Computed values

Task: estimate the rev-vdW-DF2 result for the band of the O-Si stretch of SiH3 bonded to O (mixed with the Si-O stretch of O bonded to Hf and Si; symmetric Hf-O stretch of O bonded to Hf and Si; one mode per cell) at the reacting site after the step Hf-O-H* + SiH3(NiPr2) → Hf-O-SiH3* + HNiPr2 (earlier: HfCl4 binds at O-H and loses Cl as HCl, then H2O replaces the grafted group's Cl with OH, releasing HCl (three times)) on (101) surface of α-cristobalite SiO₂ with 4.9 Q³ silanols/nm² (in-plane cell area of 1.6 nm²) (remark: such values missed their lab check in r2SCAN+rVV10; the product may have lower forms).
Answer: ν̃_harm 1039 cm⁻¹

Task: estimate the r²SCAN+rVV10 result for the band of the wag of H bonded to B and Si (mixed with the motion of the slab's own bonds; twist of BH2 bonded to two Si; one mode per cell) at the reacting site after the step B2H6(g) → BH3* + BH3(g) (at the two atoms of one dimer (bare Si and bare Si)) on (2×1) Si(001) with H termination everywhere else (in-plane cell area of 2.4 nm²) (remark: the product may have lower forms; less sure, as it couples to atoms that were held).
Answer: ν̃_harm 474 cm⁻¹ and harmonic frequency ω of the deuterated analog (D for H) 412 cm⁻¹

Task: estimate the DFT-PBEsol result for the band of the O-C stretch of C bonded to Mo and O (the lower in wavenumber of 2 such; one mode per cell) at the reacting site after the step Mo(CO)6 → Mo(CO)5* + CO on hydroxylated m-HfO₂(1̄11) with 2.3 terminal and 2.3 bridging OH groups per nm² (in-plane cell area of 1.3 nm²) (remark: such values missed their lab check in r2SCAN+rVV10; the product may have lower forms).
Answer: ν̃_harm 1863 cm⁻¹